Compound; Space group; Method; Result
GeO2; C2221; r2SCAN; "c-axis hole mass mh,c 1.8 mₑ; effective mass of holes in the a direction 14 mₑ"
nitryl fluoride (NO2F); #14; r²SCAN+rVV10; "valence-band hole effective mass at an angle of 3° to a 7.6 mₑ; hole effective mass along the b axis 8.4 mₑ"
Ca2EuSbBr3; #123; r²SCAN+rVV10; "valence-band hole effective mass within the ab plane 11 mₑ; c-axis hole mass mh,c 13 mₑ"
Ba4Pt3O9; P1; r2SCAN; "effective mass of holes in the a direction 2.2 mₑ; hole eff. mass (2° from [011]) 28 mₑ"
Rb3Ho(PO4)2; #164; r2SCAN; "valence-band hole effective mass within the ab plane 7.1 mₑ; c-axis hole mass mh,c 4.0 mₑ"
NaZnPSe4; #82; r²SCAN+rVV10; "valence-band hole effective mass within the ab plane 1.8 mₑ; c-axis hole mass mh,c 8.7 mₑ"
Cs2LiCoO4; #70; r²SCAN+U; "hole effective mass along the b axis 9.7 mₑ; effective mass of holes in the a direction 16 mₑ"
CsAlGeO4; Imm2; r2SCAN; "effective mass of holes in the a direction 6.7 mₑ; c-axis hole mass mh,c 10 mₑ"
K2CeAu2Se4; #12; r²SCAN+rVV10; "hole effective mass along the b axis 0.36 mₑ; hole eff. mass (23° from [10−1]) 8.1 mₑ; hole eff. mass (13° from [101]) 15 mₑ"
C10H10Br6CuN2; #2; r²SCAN+rVV10; "m* of holes at 30° from the normal to (100) 7.6 mₑ; hole eff. mass (19° from [1−1−1]) 11 mₑ; hole eff. mass (21° from [11−1]) 24 mₑ"
Mn2FeSnO6; #1; r²SCAN+U; "m* of holes at 21° from the normal to (100) 1.3 mₑ; hole eff. mass (8° from [11−1]) 5.0 mₑ; effective hole mass along a direction 12 degrees from the crystallographic b axis 8.0 mₑ"
C14H22; #14; r²SCAN+rVV10; "hole effective mass along the b axis 2.4 mₑ; hole effective mass at 6° from the c axis 2.8 mₑ; m* of holes at 6° from the normal to (100) 12 mₑ"
PdTeSe3; #2; r²SCAN+rVV10; "hole effective mass at 7° from the normal to the ac plane 0.27 mₑ; hole eff. mass (14° from ab-plane normal) 0.87 mₑ; valence-band hole effective mass at an angle of 12° to a 1.5 mₑ"
ErYO2Br2; #99; r²SCAN+rVV10; "valence-band hole effective mass within the ab plane 2.2 mₑ; c-axis hole mass mh,c 1.1 mₑ"
CsKCd2As2; #99; r²SCAN+rVV10; "valence-band hole effective mass within the ab plane 0.34 mₑ; c-axis hole mass mh,c 3.4 mₑ"
RhS2; Pnma; r2SCAN; "hole effective mass along the b axis 1.1 mₑ; effective mass of holes in the a direction 1.2 mₑ; c-axis hole mass mh,c 4.2 mₑ"
Tl2HfSe3; #11; r²SCAN+rVV10; "valence-band hole effective mass at an angle of 23° to a 0.14 mₑ; hole effective mass along the b axis 0.78 mₑ; hole eff. mass (10° from [101]) 0.95 mₑ"
Na2TlHoBr6; #146; r²SCAN+rVV10; "valence-band hole effective mass within the ab plane 2.7 mₑ; c-axis hole mass mh,c 11 mₑ"
BaCaCuF7; P21/c; r2SCAN; "valence-band hole effective mass at an angle of 6° to a 10 mₑ; hole eff. mass (6° from ab-plane normal) 26 mₑ"
CuMgCl4; #14; r²SCAN+rVV10; "hole effective mass along the b axis 1.4 mₑ; valence-band hole effective mass at an angle of 5° to a 8.0 mₑ"
Ca2LaGeS4Cl3; #36; r2SCAN; "c-axis hole mass mh,c 1.5 mₑ; effective mass of holes in the a direction 18 mₑ"
K4Cm2(CO3)3F4; #5; r2SCAN; "hole eff. mass (24° from [101]) 5.8 mₑ; hole effective mass along the b axis 5.8 mₑ"
Ba3BeZr6Cl18; R-3c; r²SCAN+rVV10; "valence-band hole effective mass within the ab plane 22 mₑ; c-axis hole mass mh,c 13 mₑ"
ordered TlI0.5Cl0.5; #160; r²SCAN+rVV10; "valence-band hole effective mass within the ab plane 0.47 mₑ; c-axis hole mass mh,c 0.35 mₑ"
BaMn(BO3)2; #148; r²SCAN+U; "valence-band hole effective mass within the ab plane 4.8 mₑ; c-axis hole mass mh,c 4.3 mₑ"
Zn3WN4; #121; r2SCAN; "valence-band hole effective mass within the ab plane 1.2 mₑ; c-axis hole mass mh,c 2.4 mₑ"
K2GeSeS2; #2; r²SCAN+rVV10; "hole eff. mass (21° from [11−1]) 3.1 mₑ; m* of holes at 23° from the normal to (100) 4.1 mₑ; hole effective mass at 19° from the c axis 5.3 mₑ"
RbK2AlAs2; #72; r²SCAN+rVV10; "c-axis hole mass mh,c 0.67 mₑ; effective mass of holes in the a direction 0.73 mₑ; hole effective mass along the b axis 9.2 mₑ"
BeCN2; I-42d; r2SCAN; "valence-band hole effective mass within the ab plane 4.7 mₑ; c-axis hole mass mh,c 0.84 mₑ"
W3Se2S4; #187; r²SCAN+rVV10; "valence-band hole effective mass within the ab plane 0.68 mₑ; c-axis hole mass mh,c 1.6 mₑ"
C15H7NO3; #4; r²SCAN+rVV10; "hole effective mass along the b axis 2.8 mₑ; valence-band hole effective mass at an angle of 5° to a 11 mₑ; hole eff. mass (5° from ab-plane normal) 40 mₑ"
Cs3Np3ZrSe8; #166; r²SCAN+rVV10; "valence-band hole effective mass within the ab plane 0.78 mₑ; c-axis hole mass mh,c 30 mₑ"